Sr2GeSe4 (P21/m) by PBEsol (remark: doubtful) → mean electronic relative permittivity 6.511, long-wavelength refractive index (mean over directions) 2.552
KSrHgP (#216) by PBEsol (remark: doubtful) → mean electronic relative permittivity 18.04, mean lattice thermal conductivity at 300 K 0.602 W/(m K), mean lattice thermal conductivity at 300 K with a single isotope of each element 0.603 W/(m K), long-wavelength refractive index (mean over directions) 4.247